With r2SCAN, we obtain for Sc2Y3S7 (#8) a first-neighbor distance r(Sc–S) of 2.54 Å and a first-neighbor distance r(Y–S) of 2.66 Å.

With r²SCAN+rVV10, we obtain for C14H42CdN4O16 (#5) a stiffness matrix element C11 of 45.3 GPa, a stiffness matrix element C12 of 17.2 GPa, a stiffness matrix element C13 of 9.1 GPa, a stiffness matrix element C22 of 34.2 GPa, a stiffness matrix element C23 of 11.7 GPa and a stiffness matrix element C33 of 31.1 GPa.

With r²SCAN+rVV10, we obtain for PaIn2TlSe4 (#10) a DOS(EF) of 0.38 per eV per atom.

With r2SCAN, we obtain for Sc3GeN (#127) an average Sc Bader charge of 1.48 e, an average Ge Bader charge of -2.39 e and an average N Bader charge of -2.06 e.

With r2SCAN, we obtain for RuLi2O4 (#91) an enthalpy of formation of -1.52 eV atom⁻¹.

Calculations on Na2ZnGeBr6 (R3) with r²SCAN+rVV10 yield a magnitude of the Ge quadrupole coupling constant of 15.8 MHz and a frequency of the uppermost Ge NQR line of 2.64 MHz.

Calculations on CeCl6F2 (#2) with r²SCAN+rVV10 yield a valence band DOS mass of 8.2 m0, a hole effective density of states (Nv) at 300 K of 5.9e+20 cm⁻³ and a ΔE(VB1–VB2) of 0.24 eV.

With r2SCAN, we obtain for ordered BaPd3In0.5Al0.5 (#12) an average Ba Bader charge of 1.32 e, an average Pd Bader charge of -0.78 e, an average In Bader charge of 0.35 e and an average Al Bader charge of 1.68 e.

With r2SCAN, we obtain for RhNbTa4 (#65) a modulus of rigidity of 90.2 GPa, a Young's modulus of elasticity of 238 GPa, a Poisson's ratio ν of 0.32, a density ρ of 14.9 g cm⁻³, a K of 220 GPa and a universal anisotropy index A^U of 0.05.

Calculations on spinel Cu2GeO4 (#141) with r2SCAN yield an electron DOS effective mass of 21 m0, a CB effective density of states at 300 K of 2.4e+21 cm⁻³, an energy separation to the next conduction band of the same spin of 0.00 eV, a hole effective mass of 6.1 m0, a valence band DOS mass of 16 m0 and a hole effective density of states (Nv) at 300 K of 1.6e+21 cm⁻³.

Calculations on AuCsCl3 (#221) with r²SCAN+rVV10 yield a DOS(EF) of 0.18 per eV per atom.

With r²SCAN+U+rVV10 shifted to the HSE06 gap, we obtain for InMnKCl4 (#11) a refractive index nb at 589 nm of 1.85, a 589 nm index of refraction with vibration direction approximately normal to (100) of 1.88 and a n(589 nm) at 5° from c of 1.90.

With r2SCAN, we obtain for CuPt8Fe2 (#12) a ρλ figure of merit along the worst transport axis of 18.2 ×10⁻¹⁶ Ω m² and a degree of transport spin polarisation of 33 %.

Calculations on ReLiK2O4 (#82) with r2SCAN yield an enthalpy of formation of -1.87 eV atom⁻¹.

Calculations on InZnMgY (#216) with r2SCAN yield a first-neighbor distance r(Mg–Zn) of 3.06 Å, a first-neighbor distance r(Y–In) of 3.06 Å and a first-neighbor distance r(Y–Zn) of 3.06 Å.

With r²SCAN+rVV10 shifted to the HSE06 gap, we obtain for Ca4Sb2Te (I-42d) a calculated absorption edge offset above Eg of 0.29 eV, an E_onset (direct absorption, α = 10/μm) of 2.40 eV, an α at 589 nm (direct transitions only) of 0.20 per μm and an ideal solar conversion efficiency of a 0.5 micron thick PV cell without phonon-assisted absorption of 16.5 %.